Simulation summary

When Hf3Te2 (I4/mmm) is calculated with LDA+SOC, the density of states within about 0.4 eV of the Fermi level is 0.648 states/eV per atom.
When I substituting for S (site 2 of 3) in NaScP2S6 (Fdd2) (1 in 24) is calculated with SOGGA (remark: doubtful: it includes the strain energy of another functional's geometry), the substitution energy is 1.03 eV.
We ran HSE06 on the (100) surface of orthorhombic NbCo5 (Cmmm) (7.1 Å film) and found that its density of states within about 0.2 eV of the Fermi level is 0.327 states/eV per atom, its spin polarisation near the Fermi level is 33.43 % and its largest spin moment on one atom is 2.205 μB.
When hexagonal ZrCr6P4 (P-6m2) is calculated with PBEsol, the calculated band gap is 0.00 eV.
When a neutral native aluminum interstitial in tetragonal Ca2Zn4AlGe3 (P-4m2) (40-atom cell) is calculated with r2SCAN (remark: doubtful: a label or description may not fit the structure that was computed), the largest shift of a host atom is 2.636 Å.
We ran SevenNet-0 (machine-learned potential) on the (110) surface of cubic NbMo3 (Fm-3m) (8.9 Å film) and found that its surface energy is 2.34 J/m2.
When substitutional cadmium on the silver site in tetragonal AuAgIn4 (P4/mmm) (1 in 4) is calculated with HSE12 (remark: doubtful), the density of states within about 0.4 eV of the Fermi level is 0.284 states/eV per atom.
We ran BEEF-vdW on a neutral Cu-on-Sn antisite in CuSn2GaO4 (C2/m) (32-atom cell) and found that its net spin moment of the cell is 0.996 μB and its largest spin moment on one atom is 0.472 μB.
We ran PET-OMat-S (machine-learned potential) on substitutional magnesium on the gallium site (site 3 of 4) in orthorhombic InGa4P4As (Imm2) (1 in 12) and found that its substitution energy is 0.24 eV.
We ran r2SCAN on Mg2HfTi3O10 (Cm) and found that its volume is 11.8 Å³/atom.
When the (100) surface of tetragonal SrPd2Ge2 (I4/mmm) (8.7 Å film) is calculated with PBEsol, the work function is 3.90 eV.
When substitutional tin on the selenium site in stannite copper cadmium germanium selenide (1 in 16) is calculated with PBEsol, the substitution energy is 1.78 eV.